DFT results

Calculations on MnFePt4Ga2 (P4/mmm) with MACE-MPA-0 (machine-learned potential) yield a B$_{0}$ of 184 GPa.

Calculations on Ir3Pt2Ag (Cm) with SevenNet-0 (machine-learned potential) yield a B$_{0}$ of 233 GPa.

Calculations on PtAl (R-3m) with SevenNet-l3i5 (machine-learned potential) yield a B$_{0}$ of 167 GPa.

Calculations on TaPtSi (P-62m) with SevenNet-l3i5 (machine-learned potential) yield a B$_{0}$ of 229 GPa.